Crystal & Symmetry & Case & Theory & Result \\
\hline
Hf & #194 & C_i at the I2 fault lying in the (0001) plane & r2SCAN & distance from C to its nearest atom (on the lowest site in the fault) 2.247 Å; distance from C to its nearest atom (far from the fault) 2.24 Å; relaxation volume (far from the fault) 6.8 Å³ \\
BAs & F-43m & C on As's site at the B core of the 30° Shockley partial, Burgers vector 1/6⟨112⟩, line along ⟨110⟩, glide plane (111), core structure: glide set, with its core atoms paired along the line, one defect per 13.5 Å of line & r2SCAN & distance from C to its nearest atom (in the bulk, charge -1) 1.72 Å; Löwdin charge of C (in the bulk, charge -1) -0.32 e \\